[Ru(C8H5O4)(OH)(H2O)4]⁺ in aqueous solution (octahedral, doublet, ligand bound by 1 carboxyl O, protonated at carboxyl O; ligand, in any protonation state: phthalate) was studied in B3LYP-D4/C-PCM with 12 explicit outer waters, where its average bond distance between Ru and the carboxyl O of the ligand equals 2.044 Å, its mean Ru–O(hydroxo) distance equals 1.960 Å, its mean ruthenium–oxygen distance for inner-sphere water ligands equals 2.092 Å, its total number of HBs donated to the outer solvating waters equals 7 and its number of hydrogen bonds donated to the solute by outer-shell water molecules equals 4. Within B3LYP-D4/C-PCM with 12 explicit outer waters, the [Ru(C2H4NO2)(H2O)4]²⁺ complex in water (octahedral, doublet, ligand bound by 1 amine N and 1 carboxyl O; ligand, in any protonation state: glycinate) is found to have an average bond distance between Ru and the carboxyl O of the ligand of 1.994 Å, an average bond distance between Ru and the amine N of the ligand of 2.077 Å, a mean ruthenium–oxygen distance for inner-sphere water ligands of 2.089 Å, a total number of HBs donated to the outer solvating waters of 9 and a number of hydrogen bonds donated to the solute by outer-shell water molecules of 3.